Calculated properties

Calculations on β-BaB₄O₇ with r2SCAN meta-GGA yield a crystal density of 4.55 g/cm³, an energy relative to the most stable decomposition products of -13 meV per atom and a cohesive energy per atom of 6.70 eV per atom. Measurements on BaB4O7 (monoclinic, P21/c) find a density of 3.57 g/cm³ (single crystal).
With r2SCAN meta-GGA, we obtain for Rb₂InGe₄As₇ (Cm, monoclinic) a crystal density of 4.58 g/cm³, an energy relative to the most stable decomposition products of 0 meV per atom and a cohesive energy per atom of 3.13 eV per atom.
Calculations on Ba₈Gd₄Cu₁₂O₂₇ (C2/m, monoclinic) with r2SCAN+U yield a crystal density of 6.86 g/cm³, an energy relative to the most stable decomposition products of 9 meV per atom and a D(E_F) of 0.12 per eV per atom.
Calculations on Bi₂Sb₂Te₃ (R-3m, rhombohedral) with r2SCAN+rVV10 yield a crystal density of 7.42 g/cm³, an energy relative to the most stable decomposition products of 95 meV per atom, a cohesive energy per atom of 2.70 eV per atom and a D(E_F) of 0.04 per eV per atom.
With r2SCAN+rVV10, we obtain for SrLa₄Te₅ (I4/m, tetragonal) a crystal density of 6.23 g/cm³, an energy relative to the most stable decomposition products of 23 meV per atom, a cohesive energy per atom of 5.00 eV per atom and a D(E_F) of 0.55 per eV per atom.
With r2SCAN meta-GGA, we obtain for La₂InTe (Cmcm, orthorhombic) a crystal density of 6.38 g/cm³, an energy relative to the most stable decomposition products of 6 meV per atom, a cohesive energy per atom of 4.39 eV per atom and a D(E_F) of 0.62 per eV per atom.
Calculations on Rb₂AgScCl₆ (Fm-3m, cubic) with r2SCAN meta-GGA yield a crystal density of 3.20 g/cm³, an energy relative to the most stable decomposition products of -4 meV per atom and a cohesive energy per atom of 3.66 eV per atom.
With r2SCAN meta-GGA, we obtain for TmCo₄B (P6/mmm, hexagonal) a crystal density of 9.56 g/cm³, an energy relative to the most stable decomposition products of 46 meV per atom and a D(E_F) of 0.58 per eV per atom.
Calculations on Sc2BiSe (I41/amd) with r2SCAN meta-GGA yield a crystal density of 6.57 g/cm³, an energy relative to the most stable decomposition products of 76 meV per atom, a cohesive energy per atom of 4.48 eV per atom and a D(E_F) of 0.54 per eV per atom.
Calculations on β-SrCN₂ with r2SCAN meta-GGA yield a crystal density of 3.07 g/cm³ and an energy relative to the most stable decomposition products of -427 meV per atom.
With r2SCAN meta-GGA, we obtain for PdTe (P4₂/mmc, tetragonal) a crystal density of 7.12 g/cm³, an energy relative to the most stable decomposition products of 83 meV per atom, a cohesive energy per atom of 3.48 eV per atom and a D(E_F) of 0.14 per eV per atom. Measurements on PdTe (P63/mmc) find a cohesive energy of 626 kJ/mol (heats of formation). Measurements on PdTe (kotulskite, nickeline type, P63/mmc) find a density of 9.18 g/cm³.
With DFT (PBEsol), we obtain for Mg3PtAl3Ge2 (P-62m) a crystal density of 5.22 g/cm³, an energy relative to the most stable decomposition products of -20 meV per atom and a D(E_F) of 0.19 per eV per atom.